Calculated properties

1. rhombohedral Zr4OCl4 (R-3m): r2SCAN+D4 magnetic moment per atom 0.0 μB per atom
2. CaAl2ThO6 (I-42m): DFT-r2SCAN magnetic moment per atom 0.0 μB per atom
3. RbAu2TaSe4 (P2): DFT-r2SCAN magnetic moment per atom 0.0 μB per atom
4. hexagonal ZrNi4Cd (P6_3mc): DFT-r2SCAN magnetic moment per atom 0.0 μB per atom